Al2GaCu2 (P3m1), 4 GPa by MACE-MPA-0 (machine-learned potential) => average volume per atom 14.4 Å^3/atom